{"formula": "a-InGaZnO4 cooled at a rate of 270 × 10¹² K/s", "case": "O atom (bonded to 1 In, 1 Ga and 1 Zn; to 2 In, 1 Ga and 1 Zn without the defect; 2.33 Å from the defect) at an O vacancy holding two H (charge +2; as one H on metal and a hydroxyl; the missing O was bonded to 2 In and 2 Zn; nearest metals Zn at 1.7 Å, Zn at 1.9 Å, In at 2.9 Å, In at 3.4 Å and Ga at 3.5 Å)", "xc": "HSE06 on r²SCAN geometries", "remark": "such values missed their lab check; a learned potential made the glass; includes a lasting rearrangement of the glass", "¹⁷O QCC (C_Q) [MHz]": 4.13}